PBEsol run on InGaAlAs3 (space group P3m1), (11-20) surface plane, 8.2 Å thick film finished: ionization potential = 5.11 eV
HSE06+D3 run on NbS2H (space group R3m), 2D form, 1 monolayer finished: separation of the outermost nuclei along the surface normal = 3.244 Å, a-axis lattice constant = 3.299 Å
HSE06 run on Ti2MnTe6 (space group C2/m) (remark: doubtful: it includes the strain energy of another functional's geometry) finished: formation energy from the elements = -0.65 eV atom⁻¹
HSE06 run on BaPd5Au7 (space group C2), neutral Au vacancy (next to 7 Au, 1 Ba and 6 Pd), 26-atom cell finished: density of states within about 0.4 eV of the Fermi energy = 0.336 states/eV per atom